Calculated properties

1. polar orthorhombic ZrO2, interstitial Co atom: DFT-r2SCAN d_min(Co–O), q = -3 1.98 Å
2. HfO2 (space group P42/nmc, no. 137), Co incorporated on the Hf sublattice: DFT-HSE06 (remark: this charge state isn't settled) d_min(Co–O), q = -2 2.05 Å, Co off-site displacement, q = -2 0.02 Å, d_min(Co–O), q = -4 2.02 Å, Co off-site displacement, q = -4 1.28 Å
3. MgZnO2 (space group Pmc21, no. 26), interstitial Co atom, an ordered alloy: DFT-r2SCAN (remark: this charge state isn't settled) d_min(Co–O), q = +3 1.95 Å
4. A-La2O3, interstitial Co atom: DFT-HSE06 d_min(Co–O), q = +5 1.72 Å, d_min(Co–O), q = +4 1.76 Å, d_min(Co–O), q = +3 1.91 Å, d_min(Co–O), q = +2 2.22 Å, d_min(Co–O), q = +1 2.30 Å, d_min(Co–O), q = 0 1.77 Å